DFT results

crystal & system & functional & remark & result \\
\hline
gas-phase abstraction Ru(CH3)Cp(CO)2 + H → Ru(CH2)Cp(CO)2 + H2 & - & PW6B95-D3(BJ)//ωB97X-D3(BJ) & the same calculation in ωB97M-V missed its lab check on activation energies & ΔH‡(298 K) relative to separated reactants on the doublet surface 16.8 kJ/mol \\
HBr/InP(110) (4.1 molecules nm⁻² adsorbed on the clean surface) & in-plane supercell area: 1.47 nm2 & HSE06//r2SCAN+rVV10 & r2SCAN+rVV10 missed its lab check on level shifts & shift of the vacuum level from the unmodified surface, relative to the potential deep in the slab 1.15 eV \\
AlN (wurtzite), Ca content 8.33% and Si content 8.33% of cation sites & (0001) film, biaxial strain ε = 0%, one quasi-random cation arrangement in an Al40Ca4Si4N48 cell & r2SCAN+rVV10 & - & mean Z*⊥(N), perpendicular to c -2.57 e; mean c-axis Born effective charge of N -2.70 e \\
hydrogen-free a-SiOC containing 9 at.% carbon (Si42C10O64 cell) & reaction Si-C + H2 → Si-H + H-C of one molecule with one Si-C bond, at a representative 1.89 Å Si–C bond, with the attacked Si coordinated by 3 O and 1 C, and the leaving C by 4 Si at 107°, 114° and 117° to that bond & r2SCAN+rVV10 & this method missed its lab check on reaction energies; the glass is a bond-switching model & reaction energy ΔE referenced to the isolated molecule and the bare glass, negative if favorable 1.54 eV \\
amorphous Al2O3 with 7.2 F per nm² & surface Al atom (bonded to F and 4 O, and to Cl of the adsorbate; 1.8 Å below the adsorbate-free surface's top heavy atom) beside intact adsorbed SiH2Cl2, coverage 0.90 per nm² & r2SCAN on r2SCAN+rVV10 geometries & one small patch, and a learned potential made the glass; the surface is metastable, as it has a lower form & net Bader charge of the aluminum atom in the ground state 2.52 e; Q_Bader of Al (final state, incl. core-hole charge) 2.92 e \\
amorphous multicomponent oxide with In, Ga and Zn cations in a mole ratio of 3:1:2 & O atom (bonded to 1 Ga and 3 Zn at 1.89 to 2.11 Å), defect-free, melt-quenched sample 6 & r²SCAN & such values missed their lab check; a learned potential made the glass & ¹⁷O quadrupolar coupling constant C_Q -1.93 MHz; ηQ 0.47 \\
Ru(0001) slab with an ordered (2×2) overlayer of O adatoms in threefold hcp positions (¼ monolayer) & N atom (bonded to 2 C and Si; one of 2 alike) of intact adsorbed SiMe2(NMe2)2, surface coverage 0.99 nm⁻² & PBEsol ΔSCF on r2SCAN+rVV10 geometries & its lab check passed, but had no case like this & N 1s core-level binding energy (CLBE, Fermi-level reference, aligned to one measured peak) 398.52 eV \\
amorphous multicomponent oxide with In, Ga and Zn cations in a mole ratio of 1:1:4 & O atom (bonded to 1 Ga and 2 Zn; to 1 In, 1 Ga and 2 Zn without the defect; 2.81 Å from the defect) at interstitial H (charge -1; as a hydroxyl; nearest metals In at 2.4 Å, Zn at 2.5 Å, In at 2.6 Å, Zn at 2.6 Å and Ga at 3.5 Å) & HSE06 on r2SCAN geometries & such values missed their lab check; a learned potential made the glass; it may ionize in a larger cell; metals trap two of the electrons, and in HSE06 such forms are almost never as stable as charge +1 & ¹⁷O quadrupolar coupling constant C_Q 4.89 MHz \\